crystal  space group  system  functional  remark  result
BaMgIn3  I-4m2  -  M06-SX  -  cell volume per atom 29.2 Å^3/atom
Ca2NiP  Amm2  -  PBEsol  -  formation energy per atom -0.72 eV per atom
CdScAsSe  R3m  -  r2SCAN  -  cell volume per atom 28.5 Å^3/atom
ordered HgTe0.5Se0.5  P-4m2  -  PBEsol  doubtful; metallic, and in good metals electrons carry most of the heat; the lattice part leaves out scattering by electrons, so may be too high  lattice contribution to the thermal conductivity normal to the c axis at 300 K 0.752 W/(m·K)
CoRhTa10  I4/mmm  -  vdW-DF2  -  DOS near E_F (about ±0.4 eV) 1.020 states/eV per atom; Γ-point frequency of the computational cell's topmost phonon branch 172.4 cm⁻¹
Be4HgSTe4  R3m  -  HSEsol  -  theoretical band gap 1.04 eV
In4AlN2Sb3  R3m  -  PBEsol  without LO-TO splitting  highest-frequency Γ mode without LO–TO splitting 666 cm⁻¹
In2PAs  R3m  +3% biaxial strain in the (0001) plane, other dimensions held  PBEsol+D3  -  strain energy 20.80 meV/atom; average in-plane stress (tensile positive) 3.851 GPa
Hg2MgSeTe2  P3m1  -  r2SCAN  without LO-TO splitting  highest-frequency Γ mode without LO–TO splitting 256 cm⁻¹
Ga2In2PSb3  P3m1  fixed In2Ga2AsSb3 cell  r2SCAN  -  average distance from each atom to its closest neighbor 2.672 Å; average P-site bond length (4 nearest neighbors) 2.608 Å
CaF6NaRb2  Fm-3m  external pressure of 6 GPa  optB88-vdW  -  softest optical mode frequency at q = 0 (negative if unstable) -85.75 cm⁻¹
2H-CuO2Sc  -  strained +1.12% in shear between [0001] and [11-20]  PBEsol  -  strain energy 0.091 meV/atom; σ_shear 0.205 GPa
MoTi5  Cmmm  fixed V5Mo cell  r2SCAN  -  softest optical mode frequency at q = 0 (negative if unstable) 87.33 cm⁻¹
ZrNi2As2  I4/mmm  -  MACE-MPA-0 (machine-learned potential)  doubtful: it relaxed to a cell whose proportions differ from the given one's by over 8%  elastic stiffness constant C11 173.7 GPa; elastic stiffness constant C12 109.7 GPa; elastic stiffness constant C13 134.9 GPa; elastic stiffness constant C33 204.7 GPa; elastic stiffness constant C44 -53.23 GPa
Al5RhRu4  P4/m  -  PET-OMAD-S (machine-learned potential)  -  formation energy per atom -0.74 eV per atom
B2Ir3Sr  P6/mmm  -  PBEsol  -  compression modulus 237 GPa
Bi4S4ICl3  P3m1  -  r2SCAN+D3(BJ)  -  electron effective mass 0.47 m0
BHg2LiSe4  I-4  ε_biax = -3% in the (001) plane  HSE06  -  theoretical band gap 1.75 eV
BaInN  P4/nmm  -  AM05  -  theoretical band gap 0.00 eV
RbMg4Sb3  P4/mmm  at 2 GPa  GW (G0W0 from HSE06)  -  theoretical min. direct gap 1.597 eV
Ni4O8Sr  R-3m  -  HSE06  -  formation energy per atom -1.26 eV per atom
CoFe2Ni3Pt6  C2/m  -  EAM (force field)  -  G_Hill 56.93 GPa; Hill-averaged Young's modulus 157.0 GPa; Γ-point frequency of the computational cell's topmost phonon branch 242.4 cm⁻¹; energy relative to the composition-weighted average of FePt2Ni and CoPt2Ni in their P4/mmm forms -2.640 meV/atom; polycrystalline Poisson's ratio ν (Hill average) 0.379; longitudinal sound velocity v_l (polycrystalline) 4.206 km s⁻¹
LuO4Ta  Cmc21  -  PBEsol  -  polycrystalline transverse sound velocity 2.692 km s⁻¹; Debye temperature from elastic constants 378.7 K
S4Sc2Sn  R-3m  -  r2SCAN+D3(BJ)  -  cell volume per atom 24.5 Å^3/atom
Si6Ti2W  C222  fixed WMo2Si6 cell  PBEsol  -  DOS near E_F (about ±0.2 eV) 0.293 states/eV per atom
Al7As2P5  R3m  -  PET-OMat-S (machine-learned potential)  -  elastic stiffness constant C44 39.46 GPa; polycrystalline Poisson's ratio ν (Hill average) 0.258; hardness (Vickers, empirical estimate) 6.773 GPa; longitudinal sound velocity v_l (polycrystalline) 7.119 km s⁻¹; polycrystalline transverse sound velocity 4.069 km s⁻¹; Debye temperature from elastic constants 483.3 K
Al2Se5  I4/m  -  PBEsol  -  ε_s 19.9
SnCSi3  Cm  -  PBEsol  -  DOS near E_F (about ±0.4 eV) 0.124 states/eV per atom; G_Hill 53.76 GPa; Hill-averaged Young's modulus 136.7 GPa; Γ-point frequency of the computational cell's topmost phonon branch 787.3 cm⁻¹; polycrystalline Poisson's ratio ν (Hill average) 0.271; hardness (Vickers, empirical estimate) 8.118 GPa
TaWSe3Te  P3m1  +4.5% shear strain between [0001] and [1-100]  LDA  -  theoretical band gap 0.00 eV
O2ScTa  R3m  -  HSE06  -  DOS near E_F (about ±0.2 eV) 0.233 states/eV per atom; mean magnitude of the group velocity on the Fermi surface 3.720 10⁵ m/s
Au2Ca  Imma  -  LDA  -  DOS near E_F (about ±0.2 eV) 0.317 states/eV per atom
Ge3Ru2  P-4c2  ε_biax = -1.5% in the (001) plane  r2SCAN  -  strain energy 7.546 meV/atom; average in-plane stress (tensile positive) -5.373 GPa